DFT results

With a mean-field microkinetic model on RPBE//rev-vdW-DF2 (worse than guessing on published processes), we obtain for thermal ALD of TiSi on Si-terminated TiSi(210) (axes b < c < a) from TiCl4, then SiCl4, then H2 (doses: 10 Pa for 2 s then 100 Pa for 10 s then 100 Pa for 10 s, with 5 s purges) (remark: this model missed its lab check; no growth of TiSi; that may be false, as this functional puts deposition too far uphill) a net GPC (Si, 100 °C) of 0.00 atoms/nm², a net GPC (Ti, 100 °C) of 0.00 atoms/nm², a net GPC (Si, 200 °C) of 0.00 atoms/nm², a net GPC (Ti, 200 °C) of 0.00 atoms/nm², a net GPC (Si, 300 °C) of 0.00 atoms/nm² and a net GPC (Ti, 300 °C) of 0.00 atoms/nm².

Calculations on the WSi2 film grown by thermal ALD from sequential W(CH3)6 and Si3H8 exposures, in that order, on Si-terminated tetragonal-phase WSi2(112) (doses: 10 Pa for 2 s then 100 Pa for 10 s, with 5 s purges) with a mean-field microkinetic model on optB88-vdW//rev-vdW-DF2 (worse than guessing on published processes) (remark: this model missed its lab check; growth from the precursor alone may be false; the model has no sink for the precursor's carbon, so any that stays limits growth; saturation is unsure, as dense layers rebuild the surface; self-limited growth, with solid C favoured; the precursor alone deposits more if its residues can form a compound) yield a net GPC (Si, 300 °C) of 0.51 atoms/nm², a net GPC (W, 300 °C) of 0.25 atoms/nm², a net GPC (Si, 400 °C) of 1.7 atoms/nm² and a net GPC (W, 400 °C) of 0.87 atoms/nm².

With a mean-field microkinetic model on rev-vdW-DF2 (worse than guessing on published processes), we obtain for thermal ALD of TiSi2 on Si-terminated C49-TiSi2(021) (axes a < c < b) from Ti(N(CH3)2)4, then SiH2Cl2 (doses: 10 Pa for 2 s then 100 Pa for 10 s, with 5 s purges) (remark: this model missed its lab check; the model has no sink for the precursor's carbon, so any that stays limits growth; no growth of TiSi2, with solid Si3N4 favoured; that may be false, as this functional puts deposition too far uphill) a net GPC (Si, 100 °C) of 0.00 atoms/nm², a net GPC (Ti, 100 °C) of 0.00 atoms/nm², a net GPC (Si, 200 °C) of 0.00 atoms/nm², a net GPC (Ti, 200 °C) of 0.00 atoms/nm², a net GPC (Si, 400 °C) of 0.00 atoms/nm² and a net GPC (Ti, 400 °C) of 0.00 atoms/nm².

With a mean-field microkinetic model on RPBE//rev-vdW-DF2 (worse than guessing on published processes), we obtain for thermal ALD of TaSi2 on Si-terminated TaSi2(10-12) using TaI5, Si2Cl6 and H2 in sequence (doses: 10 Pa for 2 s then 100 Pa for 10 s then 100 Pa for 10 s, with 5 s purges) (remark: this model missed its lab check; growth from the precursor alone may be false; no growth of TaSi2; that may be false, as this functional puts deposition too far uphill; not yet steady) a net GPC (Si, 100 °C) of -0.030 atoms/nm² and a net GPC (Ta, 100 °C) of 0.00 atoms/nm².